Computed values

| compound | symmetry | system | functional | remark | result | lab value |
|---|---|---|---|---|---|---|
| L21 MnFe2Al | - | molybdenum atom occupying an iron lattice site, 1 in every 16 substituted | r2SCAN meta-GGA | not the ground state; doubtful | substitution energy 0.21 eV | - |
| ordered In0.5Ga1.5O3 | Cm, monoclinic | - | DFT (PBEsol) | - | lattice constant a 11.46 Å; lattice constant b 3.174 Å; lattice constant c 6.750 Å; β of the conventional cell 108.6 ° | - |
| Cd2Zn2Se2TeS | P3m1, trigonal | neutral cadmium on the tellurium site, 32-atom supercell, referenced to the pure elements | DFT (PBEsol) | - | formation energy 3.02 eV | - |
| NiCu4 | C2/m, monoclinic | - | r2SCAN meta-GGA | - | density of states within about 0.2 eV of the Fermi level 0.411 states/eV per atom | - |
| beta-silicon nitride | - | carbon atom occupying a nitrogen lattice site (site 2 of 2), 1 in every 16 substituted | DFT-LDA | doubtful | net spin moment of the cell 0.500 μB; largest spin moment on one atom 0.328 μB | - |
| ScGaAlN3 | P3m1 | - | MACE-MPA-0 (machine-learned potential) | - | elastic constant C44 49.73 GPa; Poisson's ratio (Hill average) 0.314 | - |
| NbW3S4Te4 | R3m | - | PBE+D3(BJ) | - | formation energy -0.55 eV per atom | - |
| tin dioxide (SnO2) | I4/m, tetragonal | (100) surface plane, film 5.3 angstroms in thickness | PBEsol+D3(BJ) | - | electron affinity 6.54 eV | SnO2 (phase not stated): electron affinity = 4.3 eV (conduction band minimum relative to vacuum) |